We ran ωB97M-V/SMD//B3LYP-D4 with no outer waters on aqueous-phase [Ta(C₂H₃O₂)(OH)₅]− (octahedral, singlet, ligand bound by 1 carboxyl O; ligand, in any protonation state: acetate) and found that its ligand carboxyl O–Ta Wiberg bond order is 0.40, its minimum Ta–OH Wiberg bond order is 0.75 and its WBI_max(Ta–OH) is 0.90.